DFT results

At the r2SCAN+rVV10 level, HgZn(AsO₄)(OH) (space group No. 62) shows a mass density of 6.82 g/cm³, a decomposition energy ΔE_d (compound minus competing phases) of -32 meV atom⁻¹ and an E_coh of 3.72 eV atom⁻¹.

At the r2SCAN level, Na5PrW4O16 (space group P2/m) shows a volume per atom of 14.3 Å3/atom.

According to r2SCAN+rVV10, Cr₂Se₂ICl (space group No. 25) has a m_h* along the heaviest direction of 5.57 mₑ, a splitting between the top two valence bands at the VBM of 0.33 eV, a minimum energy separation to the next conduction band for states near the CBM of 0.02 eV and a minimum splitting between the top two valence bands near the VBM of 0.00 eV.

At the HSE06 level, KBiNb₂O₇ (space group No. 1) shows a magnetization M of 0.00 μB/atom.

According to PBEsol, 2H-LiTaSe₂ (temperature: 300) has a largest eigenvalue of the κ_l tensor at 300 K (Peierls–Boltzmann equation, DFT-PBEsol) of 5.17 W/(m·K), a PBEsol Boltzmann-transport lattice thermal conductivity κ_l along the lowest-κ direction at 300 K of 1.64 W/(m·K), a max/min anisotropy ratio of κ_lat at 300 K from Boltzmann transport calculations using the PBEsol functional of 3.16, a directionally averaged isotopically pure lattice thermal conductivity κ_lat at 300 K from the Boltzmann transport equation with the PBEsol functional of 4.08 W/(m·K), a PBEsol average phonon linewidth normalized by frequency at 300 K of 3.3 % and a phonon mean free path at 50% cumulative lattice thermal conductivity at 300 K (BTE, PBEsol) of 17.2 nm.

At the r2SCAN+rVV10 level, Cs₂AuF (space group No. 11) shows a ΔE_f of -1.53 eV atom⁻¹.

At the PBE level, Y₂Pd₂Pb (space group No. 127) shows a magnetization M of 0.00 μB/atom.

At the r2SCAN level, SrMg₄Sb₂Te₂ (space group No. 164) shows an effective mass of electrons of 0.38 mₑ.